1. Nb2Pt9Al [P4/mmm, #123], neutral Pt vacancy defect (site 3 of 4), simulation box of 24 atoms: r²SCAN+SOC (remark: doubtful: the average over energy may be far from the value at the Fermi level itself, and can even change the other way) density of states within about 0.4 eV of the Fermi energy 0.608 states/eV per atom